- wurtzite aluminium nitride [P6₃mc, no. 186], C on the N site paired with the N vacancy, charge +1, spin 1/2, about Cs symmetry, nucleus: Al with 3 N at 1.90 to 1.92 Å and 1 C at 1.99 Å, 5.98 Å from the atom with the most spin: DFT-HSE06 (remark: the isotropic part lacks core polarization) smallest-magnitude principal value of the ²⁷Al hyperfine tensor 24.8 MHz, intermediate-magnitude principal component of A(²⁷Al) 24.9 MHz, ²⁷Al principal hyperfine constant Aii (largest in magnitude) 36.2 MHz
- θ-aluminium oxide [C2/m, no. 12], Al vacancy, charge +2, spin 3/2, on the Al site with 4 O at a mean 1.77 Å, about C1 symmetry, nucleus: Al with 6 O at 1.85 to 2.00 Å, 1.9 Å from the atom with the most spin, mean of 2 alike: DFT-HSE06 (remark: a lower, rearranged state exists; the state is in doubt; the ground state is unsure; the isotropic part lacks core polarization) smallest-magnitude principal value of the ²⁷Al hyperfine tensor -7.10 MHz, intermediate-magnitude principal component of A(²⁷Al) -8.21 MHz, ²⁷Al principal hyperfine constant Aii (largest in magnitude) -8.36 MHz